[DFT-r2SCAN] monoclinic hafnium oxide in No. 14, Sn_Hf-C_O pair, net charge +2, at the O lattice position having 3 Hf atoms 2.04 to 2.14 Å away (remark: such values missed their lab check): initial-state O 1s binding-energy shift from the perfect crystal (one atom 2.0 Å from the defect's centre) = 1.62 eV, initial-state O 1s binding-energy shift from the perfect crystal (one atom 2.2 Å from the defect's centre) = 1.49 eV, initial-state O 1s binding-energy shift from the perfect crystal (one atom 2.4 Å from the defect's centre) = 0.73 eV, initial-state O 1s binding-energy shift from the perfect crystal (one atom 2.5 Å from the defect's centre, the lower in value of 2 sorts there) = 0.69 eV, initial-state O 1s binding-energy shift from the perfect crystal (one atom 2.5 Å from the defect's centre, the higher in value of 2 sorts there) = 1.34 eV, initial-state O 1s binding-energy shift from the perfect crystal (one atom 3.1 Å from the defect's centre, the lower in value of 2 sorts there) = -0.36 eV
[DFT-r2SCAN] monoclinic zirconia, Nb_Zr-C_O pair, net charge +3, at the O lattice position having 3 Zr atoms 2.05 to 2.16 Å away (remark: such values missed their lab check): initial-state O 1s binding-energy shift from the perfect crystal (mean over 2 atoms 1.7 Å from the defect's centre) = 2.24 eV, initial-state O 1s binding-energy shift from the perfect crystal (one atom 2.3 Å from the defect's centre) = 1.21 eV, initial-state O 1s binding-energy shift from the perfect crystal (one atom 2.6 Å from the defect's centre) = 1.12 eV, initial-state O 1s binding-energy shift from the perfect crystal (one atom 2.9 Å from the defect's centre) = 1.10 eV, initial-state O 1s binding-energy shift from the perfect crystal (one atom 3.1 Å from the defect's centre) = 0.47 eV, initial-state O 1s binding-energy shift from the perfect crystal (one atom 3.3 Å from the defect's centre, the lower in value of 2 sorts there) = 0.44 eV